SCAN predicts that LaLuF6 (P2/m) (+2.4% uniaxial strain along [010], other dimensions held) has a theoretical band gap of 7.31 eV.